First-principles data

ruthenium on the aluminum sublattice at the asymmetric Σ75 boundary between (3 -4 0) and (2 -11 10) grains of CsCl-type RuAl misoriented by 52.2°, most favorable arrangement found at an antisite density of 3.0 nm⁻² by DFT (PBEsol) (remark: not checked against measurements) => segregation energy averaged over the antisite atoms (from a substitutional site in bulk RuAl, negative = favourable) -0.75 eV